Formula	Symmetry	Case	Method	Result
BSi2As	I-42d	-	optB86b-vdW	lowest optical phonon at the zone centre (negative if imaginary) 145.1 cm⁻¹
MgCd3SeTe3	P3m1	ε_[11-20] = +0.75%, uniaxial	HSEsol	volume 32.3 Å³ per atom
YNi4Sn	Cmmm	-	PET-OMat-S (machine-learned potential)	formation energy -0.39 eV per atom
BaSn2N2	R-3m	-	SevenNet-l3i5+D3(BJ) (machine-learned potential)	volume 18.9 Å³ per atom